Simulation summary

ferroelectric orthorhombic HfO2, +2% [100] uniaxial strain, lateral dimensions fixed
functional: r2SCAN
calculated E_g^dir: 5.104 eV
experiment: unstrained HfO2 (phase not stated): smallest direct gap 5.9 eV

Hf2TiTaO8 (No. 3)
functional: PBEsol
density: 7.560 g/cm3
average nearest-neighbour interatomic distance: 1.997 Å
cell length a: 5.573 Å
unit-cell parameter b: 5.568 Å
lattice constant c: 5.765 Å
interaxial angle β in the conventional cell: 118.8 degrees

In2PSb (Cm), -1.5% biaxial strain in the (001) plane
functional: PBE
density of states N(E) averaged over approximately E_F ± 0.2 eV: 0.399 states/eV per atom

Mo2GeC (P3m1)
functional: SevenNet-l3i5 (machine-learned potential)
remark: doubtful: it relaxed to a cell whose proportions differ from the given one's by over 8%
formation energy: 0.37 eV per atom